| compound | symmetry | theory | volume [Å³/atom] |
|---|---|---|---|
| InGaN2 | P3m1 | PBE | 13.9 |